Computed values

compound & symmetry & functional & result \\
\hline
SnIn$_3$Au$_2$ & R3m & r2SCAN meta-GGA & DOS within ~0.2 eV of E$_F$ 0.345 states/eV per atom; direction-averaged ω$_p$ 6.620 eV; intraband plasma frequency ω$_p$ (E ∥ ab) 6.584 eV; c-axis unscreened plasma energy 6.691 eV; direction-averaged ρλ 12.74 10⁻¹⁶ Ω m²; bulk resistivity × MFP, basal plane 12.85 10⁻¹⁶ Ω m² \\
Zr3Zn2Sn & P4/mmm & HSE06 hybrid DFT & DOS within ~0.4 eV of E$_F$ 0.602 states/eV per atom \\